Computed values

| Crystal | Space group | Case | Functional | Result |
|---|---|---|---|---|
| Mg<sub>3</sub>MoN<sub>3</sub> | Cmcm, orthorhombic | - | r²SCAN | enthalpy of formation -0.73 eV atom⁻¹ |
| Y<sub>2</sub>As<sub>4</sub>O<sub>9</sub> | P-1, triclinic | (010) surface, outermost layer O, subsurface Y, from the bulk band edges | r²SCAN | ionization energy 6.01 eV |